Calculations on Au2Pd3V (C2/m, monoclinic) with r2SCAN yield a Fermi-level density of states g(EF) in the presence of SOC of 0.57 per eV per atom. Calculations on SnZrMg14 (Amm2, orthorhombic) with r2SCAN yield an imaginary part of the interband dielectric function at 0.5 eV of 157, an imaginary part of the interband dielectric function at 0.75 eV of 88, an imaginary part of the interband dielectric function at 1 eV of 58, an imaginary part of the interband dielectric function at 1.25 eV of 45, an imaginary part of the interband dielectric function at 1.5 eV of 33 and an imaginary part of the interband dielectric function at 2 eV of 19. Calculations on PdCu3Zn6 (P21/m) with r2SCAN yield a principal EFG component Vzz at the Pd site of 2.07 ×10²¹ V/m², a Pd-site field-gradient asymmetry parameter of 0.51, a magnitude of the Pd quadrupole coupling constant of 33.0 MHz and a maximum palladium nuclear quadrupole resonance (NQR) frequency of 9.47 MHz. With r2SCAN, we obtain for ScCuSrS3 (C2/m, monoclinic) a calculated min. direct gap of 0.63 eV. With r2SCAN, we obtain for NiLi2H6 (Fm-3m, cubic) a nearest-neighbour Ni–H distance of 1.48 Å and a nearest-neighbour Li–H distance of 2.26 Å. Calculations on Sc4Ag3Ga2 (C2/m) with r2SCAN yield an E_form of -0.37 eV per atom. With r2SCAN+rVV10, we obtain for Sn2PuSb (P4/mmm, tetragonal) a nearest-neighbour Pu–Sb distance of 3.23 Å and a smallest tin–tin separation d_min of 3.23 Å. With r2SCAN+rVV10, we obtain for C32H18F4 (P-1, triclinic) an avg. Bader charge (C) of 0.05 e, an avg. Bader charge (H) of 0.06 e and an avg. Bader charge (F) of -0.68 e. Calculations on Mo2Ti4C3P3 (C2/c, monoclinic) with r2SCAN yield a shear modulus of 147 GPa, a tensile modulus of 359 GPa, a Poisson's ratio (μ) of 0.22, a D_calc of 5.68 g/cm3, an incompressibility K of 215 GPa and a universal anisotropy index A^U of 0.34. Calculations on C15 Ir2Sc (Fd-3m, cubic) with r2SCAN yield an imaginary part of the interband dielectric function at 3 eV of 14 and an imaginary part of the interband dielectric function at 5 eV of 8.3. Calculations on InCaGe (P-62m, hexagonal) with r2SCAN yield a single-crystal elastic constant C11 of 78.9 GPa, a single-crystal elastic constant C12 of 39.8 GPa, a single-crystal elastic constant C13 of 31.1 GPa, a single-crystal elastic constant C33 of 85.1 GPa and a single-crystal elastic constant C44 of 13.6 GPa. Calculations on Al4Pt3MnY2 (P-4m2, tetragonal) with r2SCAN yield a nearest-neighbour Pt–Al distance of 2.47 Å, a nearest-neighbour Mn–Al distance of 2.54 Å and a nearest-neighbour Y–Al distance of 3.16 Å.